Q: What does RPBE ΔSCF on r2SCAN+rVV10 geometries give for a surface Nb atom (bonded to 10 Nb; level with the surface's top heavy atom; one of 16 alike) of adsorbate-free Nb (110) facet (remark: its lab check passed, but had no case like this)?
A: The Nb 3d5/2 core-level binding energy (CLBE, Fermi-level reference, aligned to one measured peak) is 202.56 eV and the Nb 3d5/2 core-level shift with respect to the substrate line is 0.29 eV.

Q: What does PBEsol ΔSCF on r2SCAN+rVV10 geometries give for a Nb atom (bonded to 5 Cl, and to O of the surface) of intact adsorbed NbCl5 on α-cristobalite SiO2(101) with 4.9 Q³ silanols/nm² (0.61 nm⁻² coverage) (remark: its lab check passed, but had no case like this; its calibration, in a metal, may not carry over; less sure for a transition metal in a compound)?
A: The binding energy Eb of the niobium 3d5/2 level with respect to the vacuum level of the surface without adsorbates (calibrated to one measured line) is 213.29 eV.